At the r2SCAN on r2SCAN+rVV10 geometries level, a surface Zn atom (bonded to 2 F and O, and to N of the adsorbate; 0.2 Å below the adsorbate-free surface's top heavy atom) beside intact adsorbed aniline on fluorinated wurtzite ZnO(10-10), with 11.9 F per nm² (coverage 0.75 per nm²) (remark: the surface is metastable, as it has a lower form; a bond of the surface opens) shows a Bader charge of Zn (ground state) of 1.37 e and a Bader charge of Zn (with the core hole, counting its charge) of 1.95 e.
At the DD-PBE0 on HSE06 geometries level, an Al-for-Zr substitution neighboring interstitial H in baddeleyite (ZrO₂) (charge -1, spin 1/2, about C1 symmetry, nucleus: Zr with 7 O at 2.08 to 2.25 Å, 3.31 Å from the atom with the most spin) (remark: hardly checked against measurements for such a metal; this charge is never the stable one; much of the isotropic part may be the PAW potential's error; the isotropic part is numerically unsure by about 3 MHz; the orbital term is left out, and may be large; the isotropic part lacks core polarization) shows an isotropic ⁹¹Zr hyperfine coupling a of 23.1 MHz.
At the r2SCAN on r2SCAN+rVV10 geometries level, a surface N atom (bonded to N and 2 Si; 0.1 Å below the adsorbate-free surface's top heavy atom; one of 2 alike) beside intact adsorbed O3 on bare β-Si₃N₄ (10-10) surface (coverage 0.76 per nm²) (remark: a bond of the surface opens; less sure, as electrons probably drifted into a level that the hole pulls down) shows a Bader charge of N (with the core hole, counting its charge) of -1.23 e.
At the transition-state theory on r2SCAN+rVV10 level, the reaction O-InEt2* + H2O → O-InEt(OH)* + C2H6 (co-reactant's ligand exchange; following O-H* + InEt3 → O-InEt2* + C2H6; the grafted In is bonded to one O and one OH of the surface) on low-cristobalite SiO₂(101) carrying 4.9 single (Q³) SiOH groups per 100 Å² (1.63 nm² cell) (remark: this method missed its lab check on barriers) shows a log10 of the rate of crossing the barrier in s⁻¹ (from the gas at 1 Torr, per free site, 100 °C) of -0.9, a log10 of the rate of crossing the barrier in s⁻¹ (from the gas at 1 Torr, per free site, 200 °C) of -0.3, a log10 of the rate of crossing the barrier in s⁻¹ (from the gas at 1 Torr, per free site, 300 °C) of 0.1, a log10 of the rate of crossing the barrier in s⁻¹ (from the gas at 1 Torr, per free site, 400 °C) of 0.4, a log10 of the rate constant of crossing the barrier in s⁻¹ (from the adsorbed state, 100 °C) of -0.6 and a log10 of the rate constant of crossing the barrier in s⁻¹ (from the adsorbed state, 200 °C) of 2.1.
According to r2SCAN with a full core hole, an O atom (neighbours Ga at 1.88 Å (which has 5 O), Ga at 2.02 Å (6 O), In at 2.17 Å (6 O), In at 2.33 Å (6 O); 2.68 Å from the defect) at an O vacancy (charge +2; the missing O was bonded to 1 In and 2 Ga; nearest metals Ga at 2.1 Å, In at 2.1 Å, Ga at 2.2 Å, Ga at 2.6 Å and Ga at 3.4 Å) in amorphous In-Ga mixed oxide with a molar In-to-Ga ratio of 1:2 (1 eV broadening, energy scale calibrated to ZnO's measured peak) (remark: such values missed their lab check; a learned potential made the glass; includes a lasting rearrangement of the glass) has an onset of the O K-edge absorption (where the cross-section reaches 0.25 Mb) of 532.23 eV, a centroid of the O K-edge absorption (over 528 to 548 eV) of 538.76 eV, a peak energy of the O K-edge absorption (1st of 3 peaks) of 534.9 eV, a peak energy of the O K-edge absorption (2nd of 3 peaks) of 539.8 eV and a peak energy of the O K-edge absorption (3rd of 3 peaks) of 541.6 eV.
According to r2SCAN, a Ga-for-Mg substitution neighboring a Ga-for-Mg substitution in rock salt MgO (charge 0) has a Bader charge of Mg (one atom 4.4 Å from the defect's centre) of 1.68 e and a Bader charge of Mg (mean over 2 atoms 4.5 Å from the defect's centre) of 1.67 e.
At the r2SCAN level, a La-for-Al substitution neighboring a Si-for-Al substitution in α-Al₂O₃ (R-3c) (in its lowest form at each charge) (remark: not checked against measurements) shows a lowest principal value of the elastic dipole (positive if it expands the crystal) (charge +1, Fermi level at the valence band top) of 20.0 eV, a middle principal value of the elastic dipole (positive if it expands the crystal) (charge +1, Fermi level at the valence band top) of 26.6 eV and a highest principal value of the elastic dipole (positive if it expands the crystal) (charge +1, Fermi level at the valence band top) of 26.6 eV.
According to HSE06 on r2SCAN geometries, a Zn atom (bonded to 4 O and 1 H; to 4 O without the defect; 2.09 Å from the defect) at an O vacancy with one H 2.3 Å away (charge -1; as H on metal; the missing O was bonded to 1 In and 3 Zn; the metals nearest to the vacant site are In at 1.5 Å, Zn at 1.7 Å, Zn at 1.9 Å, Zn at 2.4 Å and Zn at 3.4 Å) in amorphous In-Zn mixed oxide with a molar In-to-Zn ratio of 1:1 (remark: such values missed their lab check; a learned potential made the glass; it may ionize in a larger cell; metals trap two of the electrons, and in HSE06 such forms are almost never as stable as charge +1) has a quadrupole coupling C_Q of ⁶⁷Zn of 17.5 MHz.
According to HSE06 on r2SCAN geometries, a Zn atom (bonded to 5 O; 3.86 Å from the defect) at an O vacancy (charge 0; the missing O was bonded to 3 In and 1 Zn; nearest metals Zn at 1.6 Å, In at 2.1 Å, In at 2.3 Å, In at 2.8 Å and In at 2.9 Å) in amorphous multicomponent oxide with In, Ga and Zn cations in a mole ratio of 5:1:6 (remark: such values missed their lab check; a learned potential made the glass) has a quadrupole coupling C_Q of ⁶⁷Zn of 30.4 MHz.
At the r2SCAN+rVV10 level, 6-atom Al cluster on the clean buckled-dimer Ge(100)-p(2×2) surface (lowest form found, unreacted with the surface) (remark: this method missed its lab check; may include a change of the surface itself; the intact adatom is only metastable; a larger cell may hold a lower, longer shape; the flat form isn't level) shows a binding energy per atom against isolated adatoms (positive if bound) of 0.47 eV.
According to LDA, α-In₂Se₃-type monolayer Ga₂Se₂Te (Se-Ga-Te-Ga-Se, bottom to top) (in a form with sixfold metals and the middle anion centred (AbCaB), on the polar form's lattice) (remark: not checked against measurements; rough, as the gap is nearly or fully closed; the gap closes away from the polar form, so it's sensitive to the k-mesh; the polar form is unstable) has an energy relative to the polar form of 25.14 meV per 5-atom cell.
According to r2SCAN, a S-for-N substitution in wurtzite GaN (charge +1, C3v symmetry, local vibrational mode: the highest of 2, in a phonon gap) has a share of the mode's kinetic energy (on the defect's S) of 0.77, a share of the mode's kinetic energy (on a Ga 2.26 Å from the defect's S) of 0.11, a share of the mode's kinetic energy (on a Ga 2.25 Å from the defect's S) of 0.06 and an angle of the motion from the c axis (for the defect's S) of 16 degrees.
According to r2SCAN+rVV10, a surface Mo atom (bonded to 10 Mo, and to N and Si of the adsorbate; 0.2 Å above the adsorbate-free surface's top heavy atom; one of 2 alike) beside intact adsorbed SiH2(NHtBu)2 on clean (110) surface of molybdenum (coverage 0.65 per nm²) (remark: at best metastable, as a reacted form is lower) has a shortest bond length Mo-Mo of 2.67 Å, a longest bond length Mo-Mo of 3.26 Å, a bond length Mo-N (to the adsorbate) of 2.51 Å and a bond length Mo-Si (to the adsorbate) of 2.88 Å.
According to PBEsol on HSE06 geometries, Cu on Ge's site in rutile GeO2 (P42/mnm) (charge 0, spin 3/2, about Cs symmetry, nucleus: Ge with 6 O at 1.82 to 1.97 Å, 2.95 Å from the atom with the most spin) (remark: not a gapped ground state in this method; the isotropic part lacks core polarization) has an isotropic ⁷³Ge hyperfine coupling a of 4.47 MHz and an axial ⁷³Ge hyperfine coupling b (A∥ = a + 2b) of -0.09 MHz.
According to ωB97M-V//ωB97X-D3(BJ), gaseous RhCl2F has a ground-state spin multiplicity of 3.
At the RPBE on r2SCAN geometries level, Os migration by the vacancy mechanism in TaN (P-62m) (on Ta's site, paired with a vacancy of Ta) (remark: not checked against measurements; activation energies built on it missed their lab check) shows a migration barrier (along [001]) of 3.30 eV, a upper bound on the migration barrier (in all three dimensions) of 4.73 eV and a top of the highest hop in which the guest moves (above the lowest guest-vacancy pair) of 2.22 eV.
At the PBE0-D3(BJ)//ωB97X-D3(BJ) level, the gas-phase ion-pair formation e⁻ + GaMe2(NMe2) → GaMe2⁻ + NMe2⁺ (rearranged) + e⁻ (remark: not checked against measurements) shows a thermochemical threshold energy at 0 K of 8.27 eV.
According to LAK on r2SCAN geometries, an O atom (bonded to 2 In and 1 Zn; 3.20 Å from the defect) at two interstitial H from a split H2 (charge 0; as one H on metal and a hydroxyl; the metals nearest to either H are Zn at 1.7 Å, In at 2.1 Å, In at 2.6 Å, In at 2.8 Å and In at 2.9 Å) in amorphous In-Zn mixed oxide with a molar In-to-Zn ratio of 2:1 (remark: such values missed their lab check; a learned potential made the glass) has a quadrupole coupling C_Q of ¹⁷O of 5.00 MHz.
At the rev-vdW-DF2//r2SCAN+rVV10 level, the ligand transfer F* + PCl3 → Cl* + PFCl2, which hands Cl to a top Ga atom (originally bonded to 3 F and 2 O) on fluorinated β-Ga₂O₃ (010) surface with an F coverage of 11.6 nm⁻² (1.37 nm² cell) (remark: r2SCAN+rVV10 missed its lab check on barriers; a more strongly bound state lies off this path; the surface is metastable, as it has a lower form) shows an overall barrier (largest rise from any state to a later one, desorption included) of 0.52 eV.
At the rev-vdW-DF2 level, F absorbed interstitially beneath the Si/Ti mixed-terminated (131) surface of C54-type TiSi₂ (axes a < b < c, the most weakly bound atom of an adsorbed layer of 5.4 F atoms/nm² (4 per cell), with the others left on the surface, most stable site 2.15 to 4.3 Å deep) (remark: metastable, as a structure with a displaced host atom lies lower) shows a vibrational frequency of F in the fixed host (lowest of three modes) of 225 cm⁻¹, a vibrational frequency of F in the fixed host (middle of three modes) of 302 cm⁻¹ and a vibrational frequency of F in the fixed host (highest of three modes) of 418 cm⁻¹.
According to r2SCAN on HSE06 geometries, an O-for-N substitution neighboring a Sc-for-Al substitution in wurtzite AlN (P6₃mc) (charge 0, spin 1/2, about C1 symmetry) has a net spin on all the Al atoms of 0.34 electrons, a net spin on all the N atoms of 0.23 electrons, a net spin on all the O atoms of 0.07 electrons and a net spin on all the Sc atoms of 0.37 electrons.
According to r2SCAN on HSE06 geometries, interstitial Ag in baddeleyite-type HfO₂ (charge +2, spin 1/2, about Ci symmetry, nucleus: O with 3 Hf at 2.02 to 2.13 Å, 4.68 Å from the atom with the most spin, mean of 2 alike) (remark: in a test radical the isotropic part was over 25% off the all-electron value) has an isotropic ¹⁷O hyperfine coupling a of -2.19 MHz and an axial ¹⁷O hyperfine coupling b (A∥ = a + 2b) of -1.40 MHz.
According to r2SCAN + harmonic transition-state theory, interstitial S diffusion in Al₃Sc (Pm-3m) (under 1 bar of S2, as if the solution stayed dilute and no compound formed) (remark: not checked against measurements) has a log10 of the permeability in atoms/(m s) (400 °C) of 0.0.
According to HSE06 on r2SCAN geometries, a Zn atom (bonded to 5 O; 3.63 Å from the defect) at an O vacancy holding one H (charge +1; as H on metal; the missing O was bonded to 3 Ga; nearest metals Ga at 1.8 Å, Ga at 2.1 Å, Ga at 2.9 Å, Ga at 3.1 Å and Ga at 3.7 Å) in amorphous Ga-Zn oxide (Ga:Zn = 5:1) (remark: such values missed their lab check; a learned potential made the glass; includes a lasting rearrangement of the glass) has a quadrupole coupling C_Q of ⁶⁷Zn of 19.6 MHz.
According to G0W0@ωB97X-D3(BJ)//ωB97X-D3(BJ), gaseous Ru(acac)(CO)2 (name: (acetylacetonato)dicarbonylruthenium) (remark: not checked against measurements) has a binding energy of occupied level 31 (counted from the highest, with levels of like energy grouped) of 31.5 eV and a binding energy of occupied level 32 (counted from the highest, with levels of like energy grouped) of 34.4 eV.
According to LAK with a full core hole on r2SCAN geometries, an O atom (neighbours Zn at 1.91 Å (which has 4 O), Zn at 1.94 Å (4 O), Zn at 1.97 Å (4 O), Zn at 2.01 Å (4 O)) in amorphous In-Zn oxide (In:Zn = 1:2) (defect-free, quenched sample 2, 1 eV broadening, energy scale calibrated to ZnO's measured peak) (remark: not checked against measurements; a learned potential made the glass) has a peak cross-section of the O K-edge absorption (1st of 2 peaks) of 1.38 Mb and a peak cross-section of the O K-edge absorption (2nd of 2 peaks) of 0.49 Mb.
According to LAK on r2SCAN geometries, a Zn atom (bonded to 4 O; 3.47 Å from the defect) at an O vacancy holding two H (charge 0; as two H on metals; the missing O was bonded to 1 Ga and 3 Zn; nearest metals Ga at 1.6 Å, Zn at 2.1 Å, Zn at 2.2 Å, Zn at 3.0 Å and Zn at 3.5 Å) in amorphous Ga-Zn mixed oxide with a molar Ga-to-Zn ratio of 1:5 (remark: such values missed their lab check; a learned potential made the glass; includes a lasting rearrangement of the glass; the sign means little, as η is near 1) has a quadrupole coupling C_Q of ⁶⁷Zn of 9.5 MHz.
At the DD-r2SCAN level, Be on C's site next to O on C's site in C (Fd-3m) (net spin 0 μB at charge 0 and 1 μB at charge -1) (remark: such values missed their lab check) shows a vertical emission energy if radiative (electron capture at charge 0) of 1.93 eV, a vertical photoionization energy (electron release from charge -1) of 4.06 eV, a vertical emission energy if radiative (hole capture at charge -1) of 1.53 eV and a vertical photoionization energy (hole release from charge 0) of 3.66 eV.
According to HSE06 on r2SCAN geometries, an O atom (bonded to 3 In and 1 Ga; 3.71 Å from the defect) at an O vacancy (charge 0; the missing O was bonded to 4 In; nearest metals In at 1.7 Å, In at 1.9 Å, In at 2.3 Å, In at 2.4 Å and Ga at 3.5 Å) in amorphous In-Ga mixed oxide with a molar In-to-Ga ratio of 2:1 (remark: such values missed their lab check; a learned potential made the glass; it may ionize in a larger cell) has a quadrupole coupling C_Q of ¹⁷O of 3.52 MHz.
According to ωB97M-V//ωB97X-D3(BJ), gaseous Zr(NCO)(NMe2)3 (name: tris(dimethylamido)(isocyanato)zirconium) has a Zr 4d share of the extra electron's orbital in the relaxed anion of 81 %, a Zr 5s share of the extra electron's orbital in the relaxed anion of 8 %, a C 2p share of the extra electron's orbital in the relaxed anion of 4 % and a root-mean-square radius of the extra electron's orbital in the relaxed anion of 1.8 Å.
According to HISS, an As-for-Si substitution neighboring a Sc-for-Si substitution in 4H-SiC (on the hexagonal site of Si and the quasi-cubic site of Si, net spin 1 μB at charge +1 and 0 μB at charge 0) has a mass-weighted displacement ΔQ between the charge states (+1/0) of 1.09 amu^½ Å and a largest displacement of an atom between the charge states (+1/0) of 0.13 Å.
At the B3LYP-D4/C-PCM level, the first transition state in the aqueous cleavage of the Si-B bond of SiF3-BH3⁻ (a cluster model of boron-doped silicon) by HF2⁻ (3 further explicit waters, etchant at 1 mol/L, associative path; at this point: Si-F forms and H transfer) (remark: continuum solvation is poor at so high a charge) shows a Si-B distance (bond to the leaving group) of 1.984 Å, a magnitude of the imaginary frequency of 136 cm-1, a Si-F distance (forming bond) of 2.140 Å and an angle between the forming bond and the bond to the leaving group of 89 degrees.